Computed values

We ran HSE06 on interstitial hydrogen segregated at the ScSi(010)/Si(001) interface (1.69×10¹⁴ cm⁻²) (remark: the Fermi level reaches a band edge; an idealized interface; the same calculation in r2SCAN failed its lab check) and found that its electron barrier is -0.01 eV and its hole barrier is 1.16 eV.
We ran r²SCAN with HSE06 band edges on a film of CoPb on ZrO2 (remark: a learned potential made the glass; doubtful) and found that its hole barrier is 3.741 eV.